1. MoFe3 (Cmcm): r²SCAN (remark: doubtful) unit-cell parameter a 5.916 angstrom, b-axis length 8.292 angstrom, cell parameter along the c axis 4.117 angstrom, density 8.666 g/cm³, mean nearest-neighbour distance 2.508 angstrom, average distance from Mo to its 14 nearest neighbors 2.720 angstrom
2. CuAl4 (C2/m): r²SCAN unit-cell parameter a 9.178 angstrom, b-axis length 2.777 angstrom, cell parameter along the c axis 6.823 angstrom, density 3.819 g/cm³, mean nearest-neighbour distance 2.663 angstrom, β angle of the conventional unit cell 121.0 deg
3. HfNbPt2Ge2 (Pmn21): r²SCAN unit-cell parameter a 3.947 angstrom, b-axis length 6.541 angstrom, cell parameter along the c axis 7.595 angstrom, density 13.66 g/cm³, mean nearest-neighbour distance 2.564 angstrom, average distance from Ge to its 9 nearest neighbors 2.672 angstrom
4. Mo4Fe (I4/m): GGA-PBEsol unit-cell parameter a 6.840 angstrom, cell parameter along the c axis 3.116 angstrom, density 10.02 g/cm³, mean nearest-neighbour distance 2.636 angstrom, average distance from Mo to its 8 nearest neighbors 2.667 angstrom
5. PdNiGe (P4/nmm): r²SCAN unit-cell parameter a 3.611 angstrom, cell parameter along the c axis 6.213 angstrom, density 9.744 g/cm³, mean nearest-neighbour distance 2.391 angstrom, average distance from Pd to its 13 nearest neighbors 2.841 angstrom; vs measured: a = 3.595, c = 6.272 Å (PbFCl type, X-ray diffraction), density 9.74 g/cm³ (PbFCl type, X-ray density, X-ray diffraction)
6. IrSnSe (P2_1/c): HSE unit-cell parameter a 6.400 angstrom, b-axis length 6.348 angstrom, cell parameter along the c axis 6.431 angstrom, density 10.78 g/cm³, mean nearest-neighbour distance 2.509 angstrom, β angle of the conventional unit cell 113.1 deg
7. LiIn2AsS2 (I-4m2): r²SCAN unit-cell parameter a 4.142 angstrom, cell parameter along the c axis 17.19 angstrom, density 4.231 g/cm³, mean nearest-neighbour distance 2.493 angstrom, average distance from Li to its 4 nearest neighbors 2.444 angstrom
8. YZrCo2Al (Imm2): r²SCAN unit-cell parameter a 4.033 angstrom, b-axis length 5.332 angstrom, cell parameter along the c axis 7.887 angstrom, density 6.363 g/cm³, mean nearest-neighbour distance 2.553 angstrom, average distance from Co to its 10 nearest neighbors 2.723 angstrom
9. Pt2In3 (P-3m1): r²SCAN unit-cell parameter a 4.569 angstrom, cell parameter along the c axis 5.585 angstrom, density 12.08 g/cm³, mean nearest-neighbour distance 2.737 angstrom, average distance from Pt to its 11 nearest neighbors 2.917 angstrom; vs measured: a = 4.53, c = 5.51 Å (D5_13)
10. Cs2Cu2SSe (Amm2): HSE unit-cell parameter a 5.229 angstrom, b-axis length 5.437 angstrom, cell parameter along the c axis 15.26 angstrom, density 3.858 g/cm³, mean nearest-neighbour distance 2.654 angstrom, average distance from Cs to its 9 nearest neighbors 3.761 angstrom
11. ZrCl2Br2 (P2/c): HSE06+D3 unit-cell parameter a 6.527 angstrom, cell parameter along the c axis 6.285 angstrom, density 3.292 g/cm³, mean nearest-neighbour distance 2.479 angstrom, β angle of the conventional unit cell 104.1 deg, average distance from Zr to its 6 nearest neighbors 2.544 angstrom
12. Ca2Ir3Pb (R-3m): GGA-PBEsol unit-cell parameter a 5.507 angstrom, cell parameter along the c axis 13.30 angstrom, density 12.32 g/cm³, mean nearest-neighbour distance 2.879 angstrom, average distance from Ir to its 6 nearest neighbors 2.745 angstrom